At the HSE06+D3 level, In2AlGa5Te4S4 [Cm] shows an energy of mixing from InGa3Te2S2 and InAl3Te2S2 in the P3m1 structure of -11.81 meV/atom.